Calculated properties

compound & space group & case & method & remark & distance from the Sn atom to its nearest neighbour, Zn (charge +1) [Å] & displacement of the Sn atom from the lattice site (charge +1) [Å] & distance from the Sn atom to its nearest neighbour, Zn (charge 0) [Å] & displacement of the Sn atom from the lattice site (charge 0) [Å] & distance from the Sn atom to its nearest neighbour, Zn (charge -1) [Å] & displacement of the Sn atom from the lattice site (charge -1) [Å] \\
\hline
ordered Mg₀.₂₅Zn₀.₇₅Se & P4̄3m, No. 215 & Sn at the Se position, ordered alloy & DD-RSH-CAM & this charge state isn't settled & 2.59 & 0.65 & 2.57 & 0.56 & 2.54 & 0.14 \\